intermetallic TiNiAl [Cmcm, No. 63] | DFT-r2SCAN | highest magnetic moment on any atom: 0.76 μB | magnetic polarization J: 0.30 T | abs((N_↑ − N_↓)/(N_↑ + N_↓)) at EF: 22 % | lowest energy among non-FM spin configurations, referenced to FM: 13 meV per magnetic atom
PtS₂/HfSe₂ heterobilayer | r2SCAN+rVV10 | interlayer adhesion energy: 14.4 meV Å⁻² | interlayer distance: 3.38 Å | interface dipole energy: 0.0162 eV
cubic Si(111) with a thortveitite-type Lu₂Si₂O₇(110) overlayer | r2SCAN+rVV10 with HSE06 band edges | valence-band offset (film minus the substrate): -4.53 eV | conduction-band offset (film minus the substrate): 1.08 eV
Pm-3m LaZn(100) on I-42d CdGeAs2(100) | r2SCAN+rVV10 with HSE06 band edges (remark: this method failed a lab check: a barrier's change between two metals on one substrate) | n-type barrier height: -0.206 eV | p-type barrier height: 0.660 eV
Te₂SeO₇ [Pmn2₁, No. 31] | r2SCAN+rVV10 | computed band-gap energy: 3.64 eV
P4mm BaTiO3(100) on F-43m ZnSe(100), fit 2 | r2SCAN+rVV10 | work of separation: 1.12 J m-2 | closest atomic contact across the interface: 1.92 Å | interface dipole potential: -0.144 eV
cubic YP(100) with a cubic NbN(100) overlayer | r2SCAN+rVV10 | work of separation: 1.35 J m-2 | closest atomic contact across the interface: 2.44 Å | contact potential across the interface: -0.979 eV
ZrS₂/ZrSeS heterobilayer | r2SCAN+rVV10 with HSE06 band edges (remark: this method failed a lab check: barrier for holes) | valence-band offset (bottom layer minus the top layer): 0.742 eV
strontium lead titanium oxide Sr₄PbTi₃O₁₂ [Cm, No. 8] | DFT-r2SCAN | formation enthalpy: -3.05 eV atom⁻¹
intermetallic Ti₂Be [I4/mcm, No. 140] | DFT-r2SCAN | volumetric mass density: 4.13 g/cm3 | ΔE vs. competing phases: 48 meV/atom | cohesive energy: 4.47 eV atom⁻¹ | electronic density of states at the Fermi level N(EF): 0.46 per eV per atom
intermetallic Ta₃Co [P4/mmm, No. 123] | DFT-r2SCAN | K0: 204 GPa
interface of AlAs₀.₀₆₂₅P₀.₉₃₇₅ with Si₀.₁₂₅Ge₀.₈₇₅ on GaAs₀.₈₁₂₅P₀.₁₈₇₅(110) | HSE06+SOC | valence-band offset (first layer minus the second layer): -1.53 eV | computed energy gap of the first layer: 2.06 eV | computed energy gap of the second layer: 0.854 eV